Calculated properties

With PBE+D3(BJ), we obtain for BiSbSeTe2 (space group R3m, #160) (remark: without LO-TO splitting) a highest zone-center phonon of 171 cm-1. Calculations on NaSbSeTe (space group R3m, #160) with MACE-MPA-0 (machine-learned potential) (remark: without LO-TO splitting) yield a highest zone-center phonon of 177 cm-1. Calculations on GeSb2Se4 (space group R3m, #160) with LDA (remark: without LO-TO splitting) yield a highest zone-center phonon of 213 cm-1. Calculations on V2HfTa2C5 (space group Imm2, #44) with MACE-MPA-0 (machine-learned potential) (remark: without LO-TO splitting) yield a highest zone-center phonon of 688 cm-1. Calculations on InCu3O2 (space group R-3m, #166) with PBEsol (remark: without LO-TO splitting) yield a highest zone-center phonon of 610 cm-1. With EAM (force field), we obtain for AgCu4Al5 (space group Cm, #8) (remark: doubtful: it relaxed to a cell whose proportions differ from the given one's by over 8%; without LO-TO splitting) a highest zone-center phonon of 304 cm-1. With PBEsol, we obtain for WMo2Si6 (space group C222, #21) (remark: without LO-TO splitting) a highest zone-center phonon of 421 cm-1. Calculations on PbSn3O8 (space group Cmmm, #65) with PBEsol (remark: without LO-TO splitting) yield a highest zone-center phonon of 708 cm-1. With SevenNet-0 (machine-learned potential), we obtain for Cu2InAlO4 (space group P-3m1, #164) (remark: without LO-TO splitting) a highest zone-center phonon of 741 cm-1. Calculations on In2Al3PAs4 (space group Imm2, #44) with PBEsol (remark: without LO-TO splitting) yield a highest zone-center phonon of 393 cm-1. Calculations on FeCoNi2 (space group Pmmm, #47) with MACE-MPA-0 (machine-learned potential) (remark: without LO-TO splitting) yield a highest zone-center phonon of 258 cm-1. With PET-OMat-S+D3(BJ) (machine-learned potential), we obtain for Zn5S2Te3 (space group R3m, #160) (remark: without LO-TO splitting) a highest zone-center phonon of 319 cm-1. With SevenNet-0 (machine-learned potential), we obtain for W2MoSi6 (space group Fmmm, #69) (remark: without LO-TO splitting) a highest zone-center phonon of 352 cm-1. Calculations on CoPdNi (space group I4mm, #107) with EAM (force field) (remark: without LO-TO splitting) yield a highest zone-center phonon of 255 cm-1. Calculations on ZrPtS2Se2 (space group Pm) with PBE+D3(BJ) (remark: without LO-TO splitting) yield a highest zone-center phonon of 337 cm-1. With PET-MAD-S 1.6 (machine-learned potential), we obtain for Si5C3Ge2 (space group C2, #5) (remark: without LO-TO splitting) a highest zone-center phonon of 713 cm-1. Calculations on KAgSiO3 (space group C2/c, #15) with r2SCAN (remark: without LO-TO splitting) yield a highest zone-center phonon of 983 cm-1. Calculations on InAlS3 (space group Cm, #8) with PBE+D3(BJ) (remark: without LO-TO splitting) yield a highest zone-center phonon of 426 cm-1. With PBEsol, we obtain for Sn2GeSi (space group Cm, #8) (remark: without LO-TO splitting) a highest zone-center phonon of 248 cm-1. Calculations on Nb3NiZn (space group I4mm) with PET-OMat-S (machine-learned potential) (remark: without LO-TO splitting) yield a highest zone-center phonon of 237 cm-1. Calculations on Pt2GeSi (space group Pmc21, #26) with PET-MAD-S 1.6 (machine-learned potential) (remark: without LO-TO splitting) yield a highest zone-center phonon of 360 cm-1. Calculations on In2Al3As4Sb (space group R3m, #160) with PBE (remark: without LO-TO splitting) yield a highest zone-center phonon of 359 cm-1. With LDA, we obtain for Li2RuSb2 (space group Cmcm, #63) (remark: without LO-TO splitting) a highest zone-center phonon of 337 cm-1. Calculations on InGaAlAs3 (space group Imm2) with PET-OMat-S (machine-learned potential) (remark: without LO-TO splitting) yield a highest zone-center phonon of 348 cm-1. With PET-MAD-S 1.6 (machine-learned potential), we obtain for NaNbSeS (space group P-6m2, #187) (remark: without LO-TO splitting) a highest zone-center phonon of 391 cm-1. Calculations on Ni2GeSi (space group Pmm2, #25) with MACE-MPA-0 (machine-learned potential) (remark: without LO-TO splitting) yield a highest zone-center phonon of 323 cm-1. Calculations on PbSnSSe (space group R3m) with WC (remark: without LO-TO splitting) yield a highest zone-center phonon of 188 cm-1. Calculations on In3Al2PAs4 (space group R3m, #160) with SevenNet-0 (machine-learned potential) (remark: without LO-TO splitting) yield a highest zone-center phonon of 325 cm-1. With PBEsol, we obtain for KYF4 (space group R-3m, #166) (remark: without LO-TO splitting) a highest zone-center phonon of 448 cm-1. Calculations on Ti2NbN3 (space group C2/m) with SevenNet-0 (machine-learned potential) (remark: without LO-TO splitting) yield a highest zone-center phonon of 553 cm-1. With PBE, we obtain for In2AlAs2Sb (space group Imm2, #44) (remark: without LO-TO splitting) a highest zone-center phonon of 320 cm-1. Calculations on AlB2N2P (space group Imm2, #44) with PBEsol (remark: without LO-TO splitting) yield a highest zone-center phonon of 1246 cm-1.